Within rVV10, an ultrathin sheet of uranyl metaborate (space group C2, monoclinic) (2-layer) is found to have a cleavage energy Ecl of 0.43 J/m^2.
Within PET-MAD-S 1.6 (machine-learned potential), Mg1 S4 Te1 Zn4 (space group R3m, rhombohedral) is found to have a Voigt–Reuss–Hill shear modulus of 28.51 GPa, a Young's modulus (Voigt–Reuss–Hill average) of 74.47 GPa, a second-order elastic constant C11 of 103.8 GPa, a second-order elastic constant C12 of 47.79 GPa, a second-order elastic constant C13 of 37.81 GPa and a second-order elastic constant C33 of 121.4 GPa.
Within PBEsol, a Li-for-Hg substitution (site 2 of 3) in ordered Cd₀.₂₅Hg₀.₇₅Te (space group R3m, rhombohedral) (sublattice concentration 1/12) is found to have a ΔE_sub of -0.77 eV.
As1 Cd2 Sb3 Sn2 (space group C2, monoclinic) was studied in r2SCAN, where its a equals 14.18 Å, its lattice constant b equals 6.496 Å and its cell parameter along the c axis equals 6.456 Å.